{"formula": "hexagonal molybdenum disulfide", "sg": "#187", "xc": "DD-RSH-CAM", "calculated smallest direct gap [eV]": 2.365}
{"formula": "rhombohedral HgIn₄P₄Se", "sg": "#160", "xc": "r2SCAN", "calculated smallest direct gap [eV]": 0.642}
{"formula": "tetragonal BeIn₂SiN₄", "sg": "#121", "xc": "MS1", "calculated smallest direct gap [eV]": 1.537}
{"formula": "Ag2YGaGeO6", "sg": "C2", "xc": "PBEsol", "calculated smallest direct gap [eV]": 1.441}